* SnHgCa in P63mc, (10-13) slab: r2SCAN surface energy 0.7 J/m^2
* MoTiB3 in Cmcm, (170) slab: r2SCAN surface energy 2.9 J/m^2
* V6Sr4Ba6O25 in P3, (01-11) slab: r2SCAN surface energy 0.7 J/m^2
* YNaRb2H6 in Fm-3m, (111) slab: r2SCAN surface energy 0.3 J/m^2
* WTeO6 in R-3, (10-11) slab: r2SCAN surface energy 1.0 J/m^2
* Au6Hf11N6 in Pmmn, (001) slab: r2SCAN surface energy 1.1 J/m^2
* Ta2SiB2 in Pmmn, (001) surface: r2SCAN surface energy 1.9 J/m^2
* Na7EuBe8SiO32As7 in I-4, (101) slab: r2SCAN surface energy 0.7 J/m^2
* Mo3Sc in P3m1, (10-11) slab: r2SCAN surface energy 2.5 J/m^2
* orthorhombic Sr2SiO4, (001) slab: r2SCAN surface energy 0.8 J/m^2
* Tc2SmSi2 in I4/mmm, (116) slab: r2SCAN surface energy 1.8 J/m^2
* CaBaSiO4 in P3, (0001) slab: r2SCAN surface energy 1.0 J/m^2
* OsSeS in Pca21, (010) slab: r2SCAN surface energy 1.3 J/m^2
* ThSiS4 in I41/a, (112) surface: PBEsol surface energy 0.4 J/m^2
* CuPt2 in C2/m, (310) slab: r²SCAN+rVV10 surface energy 2.1 J/m^2
* kesterite-type SnZnCu2S4, (213) slab: r2SCAN (remark: may be polar) surface energy 0.6 J/m^2
* BiMg8RhSn14O40 in Pm, (001) surface: r2SCAN surface energy 1.0 J/m^2
* BeHfMg15Si15As24P8 in P1, (12-2) slab: r2SCAN surface energy 0.8 J/m^2
* ordered GaSb0.2As0.8 in P21, (10-3) slab: r²SCAN+rVV10 surface energy 0.7 J/m^2
* Rh2SmSi2 in I4/mmm, (104) slab: r2SCAN surface energy 1.7 J/m^2
* Ni3LaGe3 in P4/nmm, (001) slab, NSP calculation: r2SCAN surface energy 0.8 J/m^2
* GaTc2V in Fm-3m, (211) slab: r²SCAN+rVV10 surface energy 3.0 J/m^2
* KNaBa2B12Se2 in I-4m2, (001) surface: r2SCAN (remark: may be polar) surface energy 0.6 J/m^2
* Ga2La2SrO7 in Ama2, (001) slab: r2SCAN (remark: may be polar) surface energy 1.3 J/m^2
* CrIn14Ge6S28 in P-1, (011) slab: r2SCAN surface energy 0.3 J/m^2
* Ga2CuRh in P4222, (100) slab: r²SCAN+rVV10 surface energy 1.8 J/m^2
* CuBaO2 in Cmcm, (111) slab: r²SCAN+U surface energy 0.6 J/m^2
* SrY3GaS3 in Pm-3m, (100) surface: r2SCAN surface energy 0.7 J/m^2
* Ta2TlS4 in P21/m, (12-2) slab: r2SCAN (remark: perhaps lowered by a distortion) surface energy 0.3 J/m^2
* GaBeB3O7 in Pnna, (001) slab: r2SCAN surface energy 1.2 J/m^2
* Au3BaCs in Cmcm, (010) slab: PBEsol surface energy 0.1 J/m^2
* MoIn4Ni8Te8 in P63/mmc, (0001) slab: r²SCAN+rVV10 surface energy 0.8 J/m^2